First-principles data

| Formula | Space group | Functional | Shear elastic modulus [GPa] | Tensile modulus [GPa] | Poisson ratio | ρ [g/cm3] | B [GPa] | Ranganathan–Ostoja-Starzewski anisotropy index |
|---|---|---|---|---|---|---|---|---|
| La₂MgAlN | #123 | r2SCAN meta-GGA | 46.3 | 114 | 0.23 | 4.90 | 70.5 | 0.61 |
| Ti₆ZnBi₂ | #189 | r2SCAN meta-GGA | 52.6 | 135 | 0.28 | 7.55 | 103 | 0.16 |
| Mg₅CuIn₄ | #123 | r2SCAN meta-GGA | 16.1 | 43.7 | 0.36 | 5.05 | 50.9 | 1.3 |
| K₃B₆O₁₀Br | #160 | r2SCAN meta-GGA | 37.2 | 91.9 | 0.24 | 2.68 | 55.0 | 1.7 |